Task: estimate the B2GP-PLYP-D3(BJ)//ωB97X-D3(BJ) result for the gas-phase EI fragmentation SiH2F2 + e⁻ → [SiHF2]⁺ + H + 2e⁻ (remark: not checked against measurements).
Answer: reaction threshold energy from thermochemistry at 0 K 12.36 eV

Task: estimate the B2GP-PLYP-D3(BJ)//ωB97X-D3(BJ) result for the gas-phase dissociative electron attachment e⁻ + TiF2(NMe2) → TiF2 + NMe2⁻ (remark: not checked against measurements).
Answer: reaction threshold energy from thermochemistry at 0 K 3.25 eV